r2SCAN run on Sr2Au6Sn3 in P-62m finished: colour CIELAB (L*) = 80, colour CIELAB (a*) = -1, colour CIELAB (b*) = 8, colour CIELAB (C*) = 8
r2SCAN run on tetragonal Sr2CoScPO3 in P4/nmm, #129 finished: electrons per atom (filled shells, O 2p) = 5.2, band centre from the Fermi level (filled shells, O 2p) = -4.05 eV